First-principles data

## Y3ReO8 in Cmcm
DFT-PBE results
directionally averaged hole effective mass (harmonic mean): 2.345 m_0

## rock-salt BaSe in Fm-3m
DFT (r2SCAN) results
ρ: 4.835 g/cm3
mean nearest-neighbor separation: 3.337 Å
unit-cell edge length a: 6.673 Å
average nearest-neighbor distance at the 6-coordinate Se site: 3.337 Å
observed: density = 5.02 g/cm³ (cubic, 298 K), a = 6.6 Å

## InScN₂ in Pm, monoclinic, +3% [100] uniaxial strain
r2SCANh results
calculated minimum vertical band gap: 2.655 eV

## AlMn₃C in Pm-3m, cubic, -2.4% axial strain along [110] at fixed cross-section
revPBE results
DOS within ~0.2 eV of E_F: 0.712 states/eV per atom
spin polarisation near the Fermi level: -40.34 %
largest on-site spin moment: 1.307 μ_B
observed: unstrained AlMn3C (perovskite type, Pm-3m): ordered moment = 1.25 μB (for Mn)

## Al₄As₃Sb in R3m, rhombohedral, -1% (0001) biaxial strain
GFN1-xTB (tight binding) results
atomic volume: 22.3 Å3/atom

## Y3Hf3CoHg2 in Amm2, -0.8% uniaxial strain along [010]
DFT-PBEsol results
unit-cell edge length a: 3.482 Å
lattice parameter b: 14.12 Å
c: 8.270 Å
ρ: 10.31 g/cm3
mean nearest-neighbor separation: 2.812 Å
shortest Co–X distance (X in the first shell): 2.497 Å

## Sn2Ge3Si3 in P3m1, at 8 GPa
DFT-PBEsol results
calculated E_g: 0.00 eV

## NbTaLiNaO₆ in C2, monoclinic, -1.5% axial strain along [001] at fixed cross-section
DFT-PBE results
mean nearest-neighbor separation: 2.001 Å
shortest Ta–X distance (X in the first shell): 1.960 Å
largest Ta–ligand distance in the first coordination shell: 2.052 Å

## SnKO₃ in P4mm, tetragonal, sheared by +3.6% between the [100] and [001] axes
DFT (LDA) results
calculated E_g: 0.00 eV

## NiRu₂Co in Cm, monoclinic
DFT-PBEsol results
atomic volume: 11.9 Å3/atom

## SnSi₄Ge₅ in I-4, tetragonal, +1% [100] uniaxial strain
GFN1-xTB (tight binding) results
electron effective mass: 0.32 m_0

## VBiSe₄ in P-6m2, hexagonal
optB88-vdW results
calculated E_g: 0.00 eV